Calculated properties

DFT-r2SCAN run on vacant oxygen site near the boundary between amorphous SiO2 and the (-201) face of β-phase Ga2O3, 0.4 Å from interface 2 in a-SiO2, coordinated by 2 Ga and 1 Si (remark: one site in one model; the same calculation in HSE06 missed its lab check) finished: (+2/+1) charge-state transition level above the valence-band edge of β-Ga2O3 = 2.51 eV, (+1/0) charge-state transition level above the valence-band edge of β-Ga2O3 = 2.77 eV